Relaxed structures from a DFT study of SiI adsorbed on Ni/Si-terminated NiSi(111) precovered with 13.0 O per nm²

They can include metastable forms and reference structures, such as a clean host or a free molecule. Learned potentials proposed many of the starting structures, and made any amorphous part.

A slab (INi42O15Si49), relaxed in rev-vdW-DF2 with the first 51 atoms held:
107
Lattice="12.2077 0 0 -3.6401 9.4845 0 0 0 25" pbc="T T F"
Si 10.925 0.632 6
Si 5.643 3.794 6
Si 0.36 6.955 6
Ni 10.224 2.833 6.214
Ni 4.942 5.995 6.214
Ni -0.341 9.156 6.214
Si 5.426 0.475 6.349
Si 0.144 3.637 6.349
Si 7.069 6.798 6.349
Si 1.746 1.488 6.425
Si 8.671 4.65 6.425
Si 3.389 7.811 6.425
Ni 3.874 2.291 6.56
Ni -1.409 5.453 6.56
Ni 5.516 8.614 6.56
Si 8.455 1.331 6.774
Si 3.172 4.492 6.774
Si -2.11 7.654 6.774
Ni 6.365 2.25 7.511
Ni 1.083 5.412 7.511
Ni 8.008 8.573 7.511
Ni -0.119 1.743 7.78
Ni 6.806 4.905 7.78
Ni 1.523 8.066 7.78
Si 9.998 2.662 8.517
Si 4.716 5.824 8.517
Si -0.567 8.985 8.517
Ni 2.372 1.702 8.731
Ni 9.297 4.863 8.731
Ni 4.015 8.025 8.731
Si 6.102 0.357 8.942
Si 4.499 2.505 8.866
Si 0.82 3.518 8.942
Si -0.783 5.667 8.866
Si 7.745 6.68 8.942
Si 6.142 8.828 8.866
Ni 8.229 1.16 9.077
Ni 2.947 4.321 9.077
Ni -2.336 7.483 9.077
Si 0.603 0.2 9.291
Si 7.528 3.361 9.291
Si 2.246 6.522 9.291
Ni 10.721 1.119 10.028
Ni 5.438 4.28 10.028
Ni 0.156 7.441 10.028
Ni 4.236 0.612 10.296
Ni -1.046 3.773 10.296
Ni 5.879 6.934 10.296
Si 2.147 1.531 11.033
Si 9.072 4.692 11.033
Si 3.789 7.854 11.033
Ni 6.704 0.49 11.183
Ni 1.391 3.712 11.272
Ni 8.262 6.944 11.26
Si -1.759 7.805 11.308
Ni 2.084 6.235 11.432
Ni 0.3 0.144 11.462
Ni 7.319 3.228 11.514
Si 3.629 4.499 11.5
Si 8.784 1.46 11.617
Si 6.73 8.707 11.55
Si 5.194 2.16 11.678
Si -0.083 5.548 11.667
Si -0.302 2.289 11.801
Si 6.558 5.435 11.89
Si 1.348 8.402 11.914
Ni 4.51 6.303 12.55
Ni -0.662 9.376 12.454
Ni 9.915 3.308 12.554
Ni -2.116 5.909 12.621
Ni 3.195 2.717 12.797
Ni 4.798 8.988 12.953
Ni 10.648 0.955 13.106
Ni 5.48 3.842 13.13
Ni -2.92 8.252 13.232
Ni 6.859 1.634 13.337
Si 1.543 4.287 13.544
Si 7.965 6.45 13.582
Ni 1.246 6.694 13.64
Si -0.862 7.348 13.909
Si 2.739 8.713 14.03
Ni -0.591 5.113 14.26
O 3.04 1 14.397
Si 9.343 4.673 14.407
O 0.517 3.403 14.635
Si 7.356 3.538 14.647
O 7.373 7.544 14.675
Si -0.345 1.972 14.8
Si 3.906 6.26 14.754
Si 5.832 8.157 14.834
Si 9.424 1.319 15.023
O 2.622 7.323 15.038
O 5.582 0.271 15.095
O -1.905 8.146 15.067
O 7.911 2.003 15.176
Si 4.835 3.777 15.289
Si 1.994 0.202 15.513
Si 4.247 0.979 15.627
O 3.642 4.865 15.617
O 5.1 6.943 15.649
O 0.652 1.032 15.75
O 10.556 2.291 15.774
O 6.371 4.143 15.852
O 5.809 9.415 15.903
O 4.458 2.456 16.189
O 3.203 0.186 16.638
I -1.944 5.346 16.706

A slab (INi42O15Si49), relaxed in rev-vdW-DF2 with the first 51 atoms held:
107
Lattice="12.2077 0 0 -3.6401 9.4845 0 0 0 25" pbc="T T F"
Si 10.925 0.632 6
Si 5.643 3.794 6
Si 0.36 6.955 6
Ni 10.224 2.833 6.214
Ni 4.942 5.995 6.214
Ni -0.341 9.156 6.214
Si 5.426 0.475 6.349
Si 0.144 3.637 6.349
Si 7.069 6.798 6.349
Si 1.746 1.488 6.425
Si 8.671 4.65 6.425
Si 3.389 7.811 6.425
Ni 3.874 2.291 6.56
Ni -1.409 5.453 6.56
Ni 5.516 8.614 6.56
Si 8.455 1.331 6.774
Si 3.172 4.492 6.774
Si -2.11 7.654 6.774
Ni 6.365 2.25 7.511
Ni 1.083 5.412 7.511
Ni 8.008 8.573 7.511
Ni -0.119 1.743 7.78
Ni 6.806 4.905 7.78
Ni 1.523 8.066 7.78
Si 9.998 2.662 8.517
Si 4.716 5.824 8.517
Si -0.567 8.985 8.517
Ni 2.372 1.702 8.731
Ni 9.297 4.863 8.731
Ni 4.015 8.025 8.731
Si 6.102 0.357 8.942
Si 4.499 2.505 8.866
Si 0.82 3.518 8.942
Si -0.783 5.667 8.866
Si 7.745 6.68 8.942
Si 6.142 8.828 8.866
Ni 8.229 1.16 9.077
Ni 2.947 4.321 9.077
Ni -2.336 7.483 9.077
Si 0.603 0.2 9.291
Si 7.528 3.361 9.291
Si 2.246 6.522 9.291
Ni 10.721 1.119 10.028
Ni 5.438 4.28 10.028
Ni 0.156 7.441 10.028
Ni 4.236 0.612 10.296
Ni -1.046 3.773 10.296
Ni 5.879 6.934 10.296
Si 2.147 1.531 11.033
Si 9.072 4.692 11.033
Si 3.789 7.854 11.033
Ni 1.412 3.746 11.231
Ni 6.745 0.556 11.26
Si -0.118 5.496 11.269
Si 6.891 8.671 11.432
Si 8.89 1.505 11.534
Ni 7.28 3.148 11.526
Si 3.59 4.53 11.491
Ni 2.067 6.269 11.528
Si -1.711 7.74 11.537
Ni -3.208 9.464 11.48
Ni 8.324 6.915 11.63
Si -0.237 2.241 11.731
Si 6.63 5.404 11.84
Si 1.391 8.546 11.825
Si 5.106 2.068 11.873
Ni 3.059 0.058 12.407
Ni 4.586 6.338 12.46
Ni 9.991 3.23 12.615
Ni 5.013 8.931 12.598
Ni -1.928 5.684 12.675
Ni 3.148 2.753 12.801
Ni 0.09 7.038 12.845
Ni 10.628 0.919 12.98
Ni 5.354 4.012 13.022
Si 1.228 5.026 13.401
Si 3.068 9.219 13.525
Ni 0.451 2.997 13.742
Ni 6.389 1.881 13.757
Si 8.24 6.998 13.977
O 2.633 0.785 14.189
O -0.023 1.039 14.449
Si 3.701 6.835 14.54
Ni 1.632 7.907 14.525
Si -1.279 4.287 14.562
Si 9.401 2.169 14.748
Si 6.957 4.25 14.66
Si 5.753 8.722 14.691
O 7.992 5.538 14.759
Si -0.928 7.079 14.811
O -2.475 7.982 14.819
O 7.241 8.015 14.784
O 7.852 2.845 14.904
Si 1.222 0.226 15.002
Si 4.326 4.057 15.08
O 3.398 5.405 15.347
Si 5.568 0.521 15.505
O 9.333 0.692 15.5
O -1.271 5.646 15.536
O 4.791 7.64 15.512
Si 3.37 1.228 15.703
O 10.326 3.185 15.662
O 0.111 7.95 15.683
O 3.45 2.863 15.831
O 5.802 4.294 15.858
O 1.956 0.665 16.429
I 6.596 0.588 17.716

A slab (INi42O15Si49), relaxed in rev-vdW-DF2 with the first 51 atoms held:
107
Lattice="12.2077 0 0 -3.6401 9.4845 0 0 0 25" pbc="T T F"
Si 10.925 0.632 6
Si 5.643 3.794 6
Si 0.36 6.955 6
Ni 10.224 2.833 6.214
Ni 4.942 5.995 6.214
Ni -0.341 9.156 6.214
Si 5.426 0.475 6.349
Si 0.144 3.637 6.349
Si 7.069 6.798 6.349
Si 1.746 1.488 6.425
Si 8.671 4.65 6.425
Si 3.389 7.811 6.425
Ni 3.874 2.291 6.56
Ni -1.409 5.453 6.56
Ni 5.516 8.614 6.56
Si 8.455 1.331 6.774
Si 3.172 4.492 6.774
Si -2.11 7.654 6.774
Ni 6.365 2.25 7.511
Ni 1.083 5.412 7.511
Ni 8.008 8.573 7.511
Ni -0.119 1.743 7.78
Ni 6.806 4.905 7.78
Ni 1.523 8.066 7.78
Si 9.998 2.662 8.517
Si 4.716 5.824 8.517
Si -0.567 8.985 8.517
Ni 2.372 1.702 8.731
Ni 9.297 4.863 8.731
Ni 4.015 8.025 8.731
Si 6.102 0.357 8.942
Si 4.499 2.505 8.866
Si 0.82 3.518 8.942
Si -0.783 5.667 8.866
Si 7.745 6.68 8.942
Si 6.142 8.828 8.866
Ni 8.229 1.16 9.077
Ni 2.947 4.321 9.077
Ni -2.336 7.483 9.077
Si 0.603 0.2 9.291
Si 7.528 3.361 9.291
Si 2.246 6.522 9.291
Ni 10.721 1.119 10.028
Ni 5.438 4.28 10.028
Ni 0.156 7.441 10.028
Ni 4.236 0.612 10.296
Ni -1.046 3.773 10.296
Ni 5.879 6.934 10.296
Si 2.147 1.531 11.033
Si 9.072 4.692 11.033
Si 3.789 7.854 11.033
Ni 6.764 0.549 11.194
Ni 1.388 3.729 11.233
Ni 8.389 6.857 11.307
Si 8.852 1.442 11.43
Si -0.191 5.541 11.389
Si 6.96 8.62 11.379
Si 5.238 2.258 11.499
Ni 7.324 3.172 11.516
Si 3.528 4.519 11.451
Ni -3.175 9.476 11.503
Ni 2.014 6.268 11.576
Si -1.687 7.739 11.597
Si -0.398 2.351 11.817
Si 6.693 5.449 11.87
Si 1.422 8.611 11.982
Ni 4.598 6.284 12.374
Ni 3.02 0.061 12.501
Ni 3.346 2.622 12.643
Ni 9.722 3.186 12.569
Ni 5.06 8.829 12.595
Ni 10.57 0.87 12.808
Ni -2.049 5.779 12.843
Ni 5.369 3.997 12.932
Ni 0.122 7.079 13.046
Ni 1.093 1.808 13.261
Si 6.83 0.287 13.452
Si 1.459 5.362 13.676
Ni 7.333 2.421 14
Si 8.456 6.58 14.106
Si 3.867 7.508 14.127
O 0.502 4.128 14.261
O 3.178 0.625 14.435
Ni 1.764 8.385 14.403
Si -1.144 4.496 14.606
O 7.617 7.913 14.586
Si 6.162 8.689 14.604
Si 9.528 2.06 14.662
Si 4.04 4.278 14.74
O 2.799 5.416 14.725
Si 6.643 4.343 14.818
O 0.567 0.972 14.87
O 7.807 5.445 15.129
Si -0.515 7.123 15.264
O 5.012 7.681 15.335
O 10.417 3.212 15.443
Si 1.819 0.195 15.457
O 9.828 0.621 15.472
O -1.896 8.048 15.505
Si 6.188 1.23 15.57
O 3.353 3.038 15.566
O 5.311 4.735 15.737
Si 3.845 1.492 15.76
O -0.953 5.639 15.808
O 0.786 7.815 15.92
O 2.69 0.812 16.746
I 7.082 0.604 17.753

A slab (Ni42O15Si48), relaxed in rev-vdW-DF2 with the first 51 atoms held:
105
Lattice="12.2077 0 0 -3.6401 9.4845 0 0 0 25" pbc="T T F"
Si 10.925 0.632 6
Si 5.643 3.794 6
Si 0.36 6.955 6
Ni 10.224 2.833 6.214
Ni 4.942 5.995 6.214
Ni -0.341 9.156 6.214
Si 5.426 0.475 6.349
Si 0.144 3.637 6.349
Si 7.069 6.798 6.349
Si 1.746 1.488 6.425
Si 8.671 4.65 6.425
Si 3.389 7.811 6.425
Ni 3.874 2.291 6.56
Ni -1.409 5.453 6.56
Ni 5.516 8.614 6.56
Si 8.455 1.331 6.774
Si 3.172 4.492 6.774
Si -2.11 7.654 6.774
Ni 6.365 2.25 7.511
Ni 1.083 5.412 7.511
Ni 8.008 8.573 7.511
Ni -0.119 1.743 7.78
Ni 6.806 4.905 7.78
Ni 1.523 8.066 7.78
Si 9.998 2.662 8.517
Si 4.716 5.824 8.517
Si -0.567 8.985 8.517
Ni 2.372 1.702 8.731
Ni 9.297 4.863 8.731
Ni 4.015 8.025 8.731
Si 6.102 0.357 8.942
Si 4.499 2.505 8.866
Si 0.82 3.518 8.942
Si -0.783 5.667 8.866
Si 7.745 6.68 8.942
Si 6.142 8.828 8.866
Ni 8.229 1.16 9.077
Ni 2.947 4.321 9.077
Ni -2.336 7.483 9.077
Si 0.603 0.2 9.291
Si 7.528 3.361 9.291
Si 2.246 6.522 9.291
Ni 10.721 1.119 10.028
Ni 5.438 4.28 10.028
Ni 0.156 7.441 10.028
Ni 4.236 0.612 10.296
Ni -1.046 3.773 10.296
Ni 5.879 6.934 10.296
Si 2.147 1.531 11.033
Si 9.072 4.692 11.033
Si 3.789 7.854 11.033
Ni 1.465 3.731 11.111
Ni 6.732 0.592 11.303
Si -0.171 5.545 11.319
Si 5.174 2.385 11.388
Ni 8.351 6.853 11.362
Si 6.923 8.639 11.408
Ni 0.464 0.01 11.492
Si 8.89 1.442 11.515
Ni 7.337 3.17 11.548
Si 3.539 4.535 11.479
Ni 2.005 6.31 11.531
Si -1.719 7.758 11.548
Si 6.61 5.408 11.845
Si 1.381 8.632 11.914
Si -0.127 2.442 12.01
Ni 9.972 3.228 12.508
Ni 4.53 6.245 12.47
Ni 3.009 0.103 12.567
Ni 5.018 8.858 12.631
Ni 3.244 2.665 12.687
Ni 10.701 0.909 12.799
Ni -2.053 5.736 12.8
Ni 0 7.107 12.979
Ni 5.453 3.97 13.134
Ni 0.532 4.587 13.226
Ni 5.324 1.556 13.466
Si 3.253 9.479 13.711
Si 8.227 6.333 13.928
Si 2.033 6.362 13.86
Ni 1.332 8.62 14.209
O 2.252 0.843 14.367
O 7.264 7.534 14.507
O 8.395 2.34 14.627
Si 7.243 3.5 14.612
O 11.708 0.905 14.668
Si -1.21 4.569 14.678
Si 4.219 5.809 14.687
Si 5.783 8.287 14.67
Si 9.961 1.705 14.808
O 7.864 5.016 14.874
Si -0.963 7.373 14.971
O -2.51 8.061 15.023
Si 0.838 0.212 15.145
Si 4.764 2.993 15.319
O 10.62 3.15 15.469
O 4.916 7.088 15.486
O 9.517 0.228 15.56
O 4.031 4.469 15.646
O -1.084 5.893 15.746
Si 3.018 0.672 15.899
O 6.294 3.14 15.93
O -0.043 8.584 15.859
O 3.979 1.881 16.307
O 1.522 0.628 16.612
